DFT results

Hg2AsBr (space group Pmma, no. 51); r2SCAN+rVV10; per-atom electron population of the occupied Br(4p) states: 5.7; occupied Br 4p band centre relative to the VBM: -1.79 eV
AcCuSb2 (space group P4/nmm, no. 129); r2SCAN+rVV10; per-atom electron population of the occupied Ac(6d) states: 2.3; per-atom electron population of the occupied Ac(5f) states: 0.5; barycentre of the filled part of the Ac 5f band referenced to the Fermi energy: -3.19 eV; per-atom electron population of the occupied Cu(3d) states: 9.8; barycentre of the filled part of the Cu 3d band referenced to the Fermi energy: -2.93 eV; per-atom electron population of the occupied Sb(5s) states: 1.5
C23H12OS2 (space group C2); r2SCAN+rVV10; per-atom electron population of the occupied C(2p) states: 2.7; occupied C 2p band centre relative to the VBM: -5.45 eV; per-atom electron population of the occupied H(1s) states: 0.7; occupied H 1s band centre relative to the VBM: -6.82 eV; per-atom electron population of the occupied O(2p) states: 4.5; occupied O 2p band centre relative to the VBM: -4.74 eV
La2Au4GaSn3 (space group P-4m2, no. 115); r²SCAN; per-atom electron population of the occupied Ga(4s) states: 1.4; barycentre of the filled part of the Ga 4s band referenced to the Fermi energy: -6.21 eV; per-atom electron population of the occupied Ga(4p) states: 2.3; barycentre of the filled part of the Ga 4p band referenced to the Fermi energy: -3.26 eV; per-atom electron population of the occupied Sn(5s) states: 1.4; barycentre of the filled part of the Sn 5s band referenced to the Fermi energy: -7.86 eV